First-principles data

r²SCAN gives Fe2Ni8PdPt [P4/mmm, No. 123] a density of states within about 0.4 eV of the Fermi level of 0.781 states/eV per atom, a spin polarisation near the Fermi level of -57.68 % and a largest spin moment on one atom of 3.203 μB.
N12-SX gives Ba2HfS2Se2 [I4/mmm, No. 139] a calculated smallest direct gap of 1.481 eV.
r2SCAN+D3(BJ) predicts that AlSe [R-3m, No. 166] has a volume of 25 Å³/atom.
GGA-PBEsol gives the Mn_Rh defect in BNiRh2Sc [P4/mmm, No. 123] (1 out of 12) a substitution energy of 1.5 eV.
HSE06+D3(BJ) predicts that the neutral V_S defect (site 4 of 10) in Mo2NbS10Ti2 [Cm, No. 8] (30 atoms per supercell) has a density of states within about 0.4 eV of the Fermi level of 0.216 states/eV per atom.
DFT-LDA predicts that Cu2TeY2 [P-6m2, No. 187] has an energy of formation of -0.7 eV/atom.
r2SCAN+rVV10 gives BaBi2F12 [P-1] a calculated widest gap near the Fermi level of 5.443 eV and a calculated gap between filled and empty levels of 3.421 eV.
r²SCAN gives a neutral Cu interstitial in SnGe [P-4m2] (32-atom cell) a largest shift of a host atom of 0.102 Å.
GGA-PBEsol predicts that Ag3Cu4Hf4Pd [I4mm, No. 107] has a volume of 16 Å³/atom.
GGA-PBEsol predicts that CuGaO6Sn2 [R3, No. 146] has a calculated band gap of 0.0 eV.
GGA-PBEsol predicts that the Cd_Ni defect in Cr2NiS4 [I4_1/amd, No. 141] (1 out of 4) (remark: doubtful) has a density of states within about 0.4 eV of the Fermi level of 0.457 states/eV per atom, a spin polarisation near the Fermi level of 58.69 %, a net spin moment of the cell of 18.17 μB and a largest spin moment on one atom of 2.457 μB.
GGA-PBEsol predicts that PdTiZn2 [F-43m, No. 216] has a lowest optical phonon at the zone centre (negative if imaginary) of 132.9 cm⁻¹.
optPBE-vdW gives an isolated sheet of ilmenite-type O3SnTi (layer number N = 1) an energy of formation of -2.5 eV/atom.
MVS gives a (001)-cut slab of Fe3Pt2 (~9 Å thick ({100} of the parent cubic lattice), outermost Fe replaced by Mn) a density of states within about 0.2 eV of the Fermi level of 0.666 states/eV per atom, a spin polarisation near the Fermi level of -52.29 % and a largest spin moment on one atom of 4.096 μB.
TASK predicts that Ta substituting for W in WN2 [Fd-3m] (1 in 8) (remark: doubtful) has a net spin moment of the cell of 0.183 μB and a largest spin moment on one atom of 0.019 μB.
HSE gives the (11-20) Cd2S2TeZn surface [P3m1, No. 156] (10.4 Å thick film) a calculated smallest direct gap of 1.874 eV.
r²SCAN gives ordered K2.5Li0.5Sb0.5As0.5 [R3m, No. 160] a bulk modulus of 15 GPa.
SevenNet-0+D3(BJ) (machine-learned potential) predicts that the (010) LaO2 surface [Immm, No. 71] (13.2 Å thick film) has a surface energy of 0.7 J/m2.
DFT-LDA predicts that InSe3Y4 [I4/mmm, No. 139] has a density of states within about 0.4 eV of the Fermi level of 0.312 states/eV per atom.
HSE predicts that the Ge_Si defect (4-fold site) in AlNi4Si3Y2 [C222, No. 21] (1 out of 9) has a density of states within about 0.4 eV of the Fermi level of 0.419 states/eV per atom.
GGA-PBEsol gives Cu2Ga2ScY [P-3m1, No. 164] (remark: without LO-TO splitting) a top optical phonon of 243 cm-1.
HSE gives the Al_Zn defect in AgGaZn [I4mm, No. 107] (1 out of 9) (remark: doubtful) a substitution energy of 0.2 eV.
r²SCAN gives a neutral Nb vacancy (site 3 of 3) in TiNb2N3 [P-6m2] (48-atom cell, from the pure elements) a defect formation energy of 3.2 eV.
PET-OMat-S (machine-learned potential) gives the (110) surface of ZrPtIn [F-43m] (11.2 Å film) a surface energy of 1.2 J/m2.
r2SCAN+D3(BJ) gives the neutral Ag_Mo defect in AgAlMo3Nb3 [R3, No. 146] (32 atoms per supercell) a density of states within about 0.4 eV of the Fermi level of 0.851 states/eV per atom.
HSE predicts that the (010) Ga2NP surface [Cm, No. 8] (5.3 Å thick film) has an ionization energy of 5.7 eV.
PET-OMat-S (machine-learned potential) predicts that the Li_Sc defect in NaCl-type ScSe (1 out of 16) has a substitution energy of -0.4 eV.
MS-B86bl gives the (11-20) GeSc2Te surface [R3m, No. 160] (4.0 Å thick film) an electron affinity of 3.7 eV.
r²SCAN gives an isolated sheet of ordered Sn0.5Ge0.5Sb2Te4 a calculated widest gap near the Fermi level of 0.621 eV and a calculated gap between filled and empty levels of 0.621 eV.
HISS predicts that KO [Cmce, No. 64] has a calculated band gap of 4.8 eV.
DFT-LDA predicts that the (111) surface of Y3Al [Pm-3m] (10.9 Å film) has a work function of 3.6 eV.
r2SCAN+SOC predicts that Rh5W [Amm2, No. 38] has a calculated band gap of 0.0 eV.